Simulation summary

Within WC, La3FeAu(010) surface (C2/m) (3.8 Å film) (remark: doubtful: it includes the strain energy of another functional's geometry) is found to have a surface energy σ of 1.04 J/m2.
SrFeCoSi2(100) surface (I-4m2) (5.9 Å film) was studied in PET-OMat-S (machine-learned potential), where its surface energy σ equals 1.48 J/m2.
Within HSE06 hybrid DFT, the (100) surface of TiCuGeSi (P4/nmm) (3.6 Å film) (remark: doubtful: it includes the strain energy of another functional's geometry) is found to have a surface energy σ of 1.48 J/m2.
Within HSE06 hybrid DFT, the (100) surface of Pt4Ag5 (I4/mmm) (8.5 Å film) (remark: doubtful: it includes the strain energy of another functional's geometry) is found to have a surface energy σ of 1.26 J/m2.
Sr3Cu2Ge3(001) surface (Cmcm) (7.9 Å film) was studied in r²SCAN+rVV10 (remark: doubtful: it includes the strain energy of another functional's geometry), where its surface energy σ equals 1.13 J/m2.
Within HSE06 hybrid DFT, VMo4Ge3(101) surface (I4/mcm) (10.9 Å film) (remark: doubtful: it includes the strain energy of another functional's geometry) is found to have a surface energy σ of 2.03 J/m2.
Within vdW-DF3-opt1, the (110) surface of Ti4AgAl5 (P4/mmm) (8.0 Å film) (remark: doubtful: it includes the strain energy of another functional's geometry) is found to have a surface energy σ of 1.75 J/m2.
Within DFT (PBEsol), KHgTlTe(110) surface (F-43m) (11.3 Å film) (remark: doubtful: the cells may differ in a second way, such as a distortion that only some of them made, so their differences needn't come from the stated change) is found to have a surface energy σ of 0.17 J/m2.
Within vdW-DF-C09, Mg3La(0001) surface (P6_3/mmc) (10.5 Å film) (remark: doubtful: it includes the strain energy of another functional's geometry) is found to have a surface energy σ of 0.98 J/m2.
Pb2SSe(001) surface (P4/nmm) (12.3 Å film) was studied in r2SCAN meta-GGA, where its surface energy σ equals 0.18 J/m2.
ScZr5Rh6(010) surface (Cmmm) (20.7 Å film) was studied in MACE-MPA-0 (machine-learned potential), where its surface energy σ equals 1.42 J/m2.
Within PET-OMat-S (machine-learned potential), the (010) surface of BaPdIn (C2/m) (4.7 Å film) is found to have a surface energy σ of 0.61 J/m2.
IrPd2Sn4(11-20) surface (R-3m) (10.5 Å film) was studied in HSE06 hybrid DFT (remark: doubtful: it includes the strain energy of another functional's geometry), where its surface energy σ equals 1.06 J/m2.
Within HISS, Zr6Mn7(10-11) surface (R-3m) (12.5 Å film) (remark: doubtful: it includes the strain energy of another functional's geometry) is found to have a surface energy σ of 2.20 J/m2.
ScHf2Zn9(100) surface (C2/m) (12.5 Å film) was studied in SevenNet-0 (machine-learned potential), where its surface energy σ equals 1.25 J/m2.
Y2Rh3Si(10-10) surface (P6_3/mmc) (9.5 Å film) was studied in r²SCAN+SOC (remark: doubtful: it includes the strain energy of another functional's geometry), where its surface energy σ equals 1.74 J/m2.
In3N2P(100) surface (Imm2) (3.7 Å film) was studied in BEEF-vdW (remark: doubtful: it includes the strain energy of another functional's geometry), where its surface energy σ equals 0.73 J/m2.
Within r2SCAN meta-GGA, SrAu3Si2(100) surface (C2/m) (7.3 Å film) is found to have a surface energy σ of 0.80 J/m2.
IrSb2(010) surface (P2_1/c) (13.1 Å film) was studied in SCAN+rVV10 (remark: doubtful: it includes the strain energy of another functional's geometry), where its surface energy σ equals 1.44 J/m2.
Within HSE06 hybrid DFT, the (100) surface of WRuNi2 (I-4m2) (3.7 Å film) (remark: doubtful: it includes the strain energy of another functional's geometry) is found to have a surface energy σ of 2.93 J/m2.
Within DFT (PBEsol), the (001) surface of Au5Zn2Al2 (C2/m) (10.4 Å film) is found to have a surface energy σ of 0.78 J/m2.
Ir3Co(100) surface (Imm2) (6.7 Å film) was studied in DFT (PBEsol), where its surface energy σ equals 3.31 J/m2.
Fe5Co3(100) surface (I4/mmm) (4.0 Å film) was studied in HISS (remark: doubtful: it includes the strain energy of another functional's geometry), where its surface energy σ equals 2.24 J/m2.
Within HSE06 hybrid DFT, ZrNi5B2(100) surface (Immm) (5.1 Å film) (remark: doubtful: it includes the strain energy of another functional's geometry) is found to have a surface energy σ of 2.52 J/m2.